{"compound": "monoclinic cesium hydrogen sulfate", "method": "DFT-r2SCAN", "mean Bader charge (Cs) [e]": 0.93, "mean Bader charge (H) [e]": 0.66, "mean Bader charge (S) [e]": 4.03, "mean Bader charge (O) [e]": -1.41}
{"compound": "Ba2PtZn3", "space_group": "Fmmm", "method": "DFT-r2SCAN", "nearest neighbours (Pt–Zn) [Å]": 2.56, "nearest neighbours (Ba–Pt) [Å]": 3.38, "nearest neighbours (Ba–Zn) [Å]": 3.42}
{"compound": "CrGeSe3", "space_group": "P21/m", "method": "r2SCAN+rVV10", "field gradient Vzz (Cr) [×10²¹ V/m²]": 1.46, "field gradient's asymmetry (Cr)": 0.16, "quadrupole coupling size (Cr) [MHz]": 5.31, "highest NQR line (Cr) [MHz]": 2.66, "field gradient Vzz (Ge) [×10²¹ V/m²]": -2.29, "field gradient's asymmetry (Ge)": 0.58}
{"compound": "LaCeGeSi", "space_group": "Amm2", "method": "DFT-r2SCAN", "resistivity times mean free path along worst axis [×10⁻¹⁶ Ω m²]": 31.6, "spin polarisation of current [%]": -28}
{"compound": "LiTlUBr6", "space_group": "P-31c", "method": "r2SCAN+U", "field gradient Vzz (Br) [×10²¹ V/m²]": 8.75, "field gradient's asymmetry (Br)": 0.86, "quadrupole coupling size (Br) [MHz]": 65.3, "highest NQR line (Br) [MHz]": 36.5}
{"compound": "ammoniated mercury", "space_group": "Pmma", "method": "r2SCAN+rVV10", "energy above hull [meV/atom]": 124, "cohesive energy [eV/atom]": 2.76, "density [g/cm³]": 5.60, "formation energy with spin-orbit coupling [eV/atom]": -0.452, "experimental value": "Hg(NH2)Cl (phase not stated): density = 5.38 g/cm³ (298 K)"}
{"compound": "TaFe2Ni", "space_group": "P4/mmm", "method": "DFT-r2SCAN", "resistivity times mean free path along worst axis [×10⁻¹⁶ Ω m²]": 14.0, "spin polarisation of current [%]": -53}
{"compound": "SrSn5Se6", "space_group": "C2/m", "method": "r2SCAN+rVV10", "electron density of states mass [m_e]": 0.15, "effective density of conduction states at 300 K [per cm³]": 1.4e+18, "distance to the next conduction band [eV]": 0.61, "hole mass [m_e]": 0.14, "hole density of states mass [m_e]": 0.15, "effective density of valence states at 300 K [per cm³]": 1.5e+18}